Computed values

4H-CSi, C_Si-V_Si associate, 4H polytype, charge -2, spin 1, on the hexagonal site of Si and the quasi-cubic site of Si, about C1 symmetry, nucleus: Si with 4 C at 1.82 to 1.91 Å, 3.78 Å from the atom with the most spin by DD-PBE0 on HSE06 geometries (remark: the isotropic part lacks core polarization) -> A_iso(²⁹Si) 13.1 MHz, axial component b of the ²⁹Si hyperfine tensor (A∥ = a + 2b) 0.31 MHz
diamond cubic Si, Ga_Si-C_i associate, charge 0, spin 1/2, about C2v symmetry, nucleus: Si with 1 Ga at 2.32 Å and 3 Si at 2.33 to 2.34 Å, 3.51 Å from the atom with the most spin, mean of 2 alike by PBEsol on HSE06 geometries (remark: the isotropic part lacks core polarization) -> A_iso(²⁹Si) -40.3 MHz, axial component b of the ²⁹Si hyperfine tensor (A∥ = a + 2b) -3.91 MHz